tetragonal Ru2MoNb3 (P4/mmm), uniaxially strained by +1.5% along [001]; WC; reflectance at 589 nm 65.73 %; refractive index at a wavelength of 589 nm 4.104; imaginary part of the refractive index at 589 nm 4.674; refractive index at a wavelength of 193 nm 0.867; imaginary part of the refractive index at 193 nm 2.989
C12H14N4O6Cd (P-1); r2SCAN+D3(BJ) (remark: doubtful); harmonic mean of the directional hole effective masses 2.833 m₀
rhombohedral Sn2NaAs2 (R-3m), under uniaxial strain of +1.5% in the [1-100] direction, other dimensions fixed; r2SCAN; density of states within about 0.2 eV of the Fermi energy 0.300 states/eV per atom; energy relative to the unstrained structure 1.380 meV atom⁻¹; applied uniaxial stress (σ > 0 for tension) 1.117 GPa
87R-SiC (R3m), +2.4% biaxial strain in the (0001) plane, other dimensions held; HSE06; calculated bandgap energy 2.8 eV [experimental value: unstrained SiC (phase not stated): band gap = 3.26 eV]